Calculated properties

Within LDA, gamma-MgH2 in Pbcn (started as Pca21) is found to have an E − E_rutile of -2.47 meV per atom.